{"formula": "hexagonal close-packed Zn", "case": "+4.5% (11-20) biaxial strain", "measured": "unstrained Zn (P63/mmc): plasma energy 10 eV", "xc": "GGA-PBEsol", "density of states N(E) averaged over approximately EF ± 0.2 eV [states/eV per atom]": 0.236, "mean carrier speed at the Fermi energy [10⁵ m/s]": 12.93, "Drude plasma energy ħω_p averaged over directions [eV]": 9.049, "direction-averaged resistivity scaling figure of merit (ρ0λ) [10⁻¹⁶ Ω m²]": 8.899, "direction-averaged in-plane stress σip (positive for tension) [GPa]": 6.636}